We ran hybrid DFT (HSE06) on triclinic Hg₂SnBr₆ (P1̄, #2) and found that its computed bandgap is 2.3 eV.
When Tl3OBr (Pm-3m) is calculated with hybrid DFT (HSE06), the computed bandgap is 0.0 eV.